Computed values

Formula, Symmetry, System, Functional, Remark, Result
o-HfO2, No. 29, "defect pair of a carbon dopant on an oxygen site and a titanium dopant on a hafnium site, charge -1, spin 1/2, on the O site with 3 Hf at a mean 2.10 Å, about C1 symmetry, nucleus: O with 2 Hf at 2.02 to 2.12 Å and 1 Ti at 2.10 Å, 2.66 Å from the atom with the most spin", r²SCAN on HSE06 geometries, this charge is never the stable one; the electron may be partly the host's own, ¹⁷O quadrupole coupling constant 1.74 MHz; Voronoi spin population of the atom 0.039 electrons
Mo(N(CH3)2)4(ads) → Mo(CH3NCH2)(N(CH3)2)3(ads) + H(ads) on the Mo(321) surface precovered with 10.8 NH per nm², -, surface cell area 1.67 nm², harmonic transition-state theory on RPBE//rev-vdW-DF2, "may be too fast, as any rise to the separated fragments isn't counted; the reactant is unbound in this method, so this means little", "log10(k_1/s⁻¹), forward step, T = 200 °C -2.1; log10(k_1/s⁻¹), forward step, T = 300 °C 0.3; log10(k_1/s⁻¹), forward step, T = 400 °C 2.1"